{"formula": "crystalline GaP (F-43m) containing 6.25 Se_P impurities per hundred P sites (1.5×10²¹ cm⁻³)", "case": "periodic neutral impurities, r2SCAN lattice of the undoped host, spin-orbit coupling neglected", "xc": "LAK on r2SCAN geometries", "remark": "not checked against measurements", "root-mean-square matrix element for electron scattering by dopants, multiplied by the cell volume, at wavevector transfer 1.15 Å⁻¹ and 0.03 eV from the band edge [eV Å³]": 82}
{"formula": "nitrogen diffusing through bulk iridium", "xc": "r2SCAN", "remark": "this method missed its lab check", "E(substitutional N) − E(most stable N state there) [eV]": 0.93, "energy of the N interstitial relative to the lowest-energy N configuration there [eV]": 0.00}
{"formula": "bare Ta(110)", "case": "Cl atom (bonded to 3 Ta of the surface) of the adsorbed product of the step WCl5 → WCl4* + Cl*, coverage 0.81 per nm²", "xc": "r2SCAN on r2SCAN+rVV10 geometries", "remark": "the product may have lower forms", "net Bader charge of the chlorine atom in the ground state [e]": -0.73, "Bader charge of Cl with the core hole (hole charge included) [e]": -0.17, "increase in the adsorbate's Bader electron population with the core hole (an overestimate of the charge transfer)": 0.50}
{"formula": "MgZnSe2", "sg": "P-4m2", "case": "Fe on Mg's site, an ordered alloy", "xc": "HSE06", "nearest-neighbour Fe–Se distance, charge state 0 [Å]": 2.49, "Fe off-site displacement, q = 0 [Å]": 0.01}
{"formula": "amorphous gallium zinc oxide with an atomic Ga:Zn ratio of 5:1", "case": "Ga atom (bonded to 4 O; to 5 O without the defect; 3.94 Å from the defect) at interstitial H (charge -1; as a hydroxyl; nearest metals Ga at 2.4 Å, Ga at 2.5 Å, Ga at 2.9 Å, Ga at 3.0 Å and Ga at 3.2 Å)", "xc": "r2SCAN", "remark": "not checked against measurements; a learned potential made the glass; metals trap two of the electrons; includes a lasting rearrangement of the glass; without the cell's charged background, about 0.2 eV higher per unit of positive charge; with the core hole its sign may differ", "Ga 1s BE shift (initial state only) vs. mean Ga BE of the defect-free film [eV]": 0.14, "initial-state Ga 1s core-level shift (CLS) from the same atom's binding energy in the pristine structure [eV]": 0.02}
{"formula": "1L-Ga₂O₃ (α-In₂Se₃ type)", "case": "coherent switching, fixed cell", "xc": "r2SCAN+rVV10", "remark": "not checked against measurements", "switching barrier [meV per 5-atom cell]": 83.65}
{"formula": "amorphous indium zinc oxide with an atomic In:Zn ratio of 1:1", "case": "O atom (of a hydroxyl; neighbours Zn at 2.06 Å (which has 5 O), Zn at 2.14 Å (6 O), In at 2.18 Å (6 O); H at 0.972 Å; 0.97 Å from the defect) at interstitial H (charge +1; as a hydroxyl; nearest metals Zn at 2.5 Å, Zn at 2.5 Å, Zn at 2.5 Å, In at 2.7 Å and In at 2.8 Å), 1 eV broadening applied, energy calibrant: measured ZnO peak", "xc": "r2SCAN with half a core hole", "remark": "such values missed their lab check; a learned potential made the glass; includes a lasting rearrangement of the glass", "O K-edge onset energy (σ = 0.25 Mb) [eV]": 533.62, "O K-edge XAS intensity-weighted average energy (IWAE, 528–548 eV) [eV]": 540.13, "1st peak energy in O K-XANES (of 2 peaks) [eV]": 536.8, "E_peak (O K-edge XAS, 2nd of 2 peaks) [eV]": 539.7}
{"formula": "ZrN (zirconium(III) nitride)", "sg": "Fm3̄m", "case": "copper atoms randomly occupying zirconium lattice sites, 2.9 defects per 100 lattice sites, i.e. 6% of the Zr sublattice", "xc": "r2SCAN on PBEsol geometries", "Fermi-level DOS per atom [states/(eV atom)]": 0.30}
{"formula": "fragmentation of adsorbed Al(CH₂CHCH₂)I₂ into AlI₂ and CH₂CHCH₂ adspecies on Al-terminated Ni₂Al₃(101̄1)", "xc": "rev-vdW-DF2", "remark": "this method puts whole depositions too far uphill", "reaction energy E_rxn, non-interacting separate adsorbates [eV]": -0.06}
{"formula": "(0001) surface of α-quartz (SiO₂) with 9.7 geminal silanol groups per nm²", "case": "N atom (in C11H25HfN3; bonded to H, 2 C and Hf; donating an H bond to O; N-C 1.47 to 1.48 Å, N-Hf 2.39 Å) of reacted HfCp(NMe2)3 (turned into C11H25HfN3 (with H2 from the slab, on O)), at a coverage of 0.70/nm²", "xc": "HSE06 ΔSCF on r2SCAN+rVV10 geometries", "remark": "not checked against measurements; other products may be lower", "N 1s CLS referenced to N bonded to 2 C and Hf in free CpHf(NMe2)3, average of 3 like atoms [eV]": 3.35}
{"formula": "hydroxylated monoclinic ZrO2(001), with 7.5 bridging OH per nm²", "case": "C atom (in C5H7O2; bonded to O and 2 C; one of 2 alike) of reacted acetylacetone (enol) (split into C5H7O2 (on Zr) and H (on O)), coverage 0.93 per nm²", "xc": "r2SCAN on r2SCAN+rVV10 geometries", "remark": "other products may be lower", "net Bader charge of the carbon atom in the ground state [e]": 0.78, "Bader charge of C with the core hole (hole charge included) [e]": -0.33, "increase in the adsorbate's Bader electron population with the core hole (an overestimate of the charge transfer)": 0.15, "difference between the highest and lowest initial-state C 1s shifts of like atoms [eV]": 0.10}
{"formula": "Mo3Si", "sg": "Pm-3n", "case": "Sn on Si's site", "xc": "r2SCAN", "Sn Bader charge [e]": -0.31, "Sn site moment, m(Sn) [μB]": 0, "Ω_rel [Å^3]": 8.0, "minimum Sn-Mo distance [Å]": 2.80}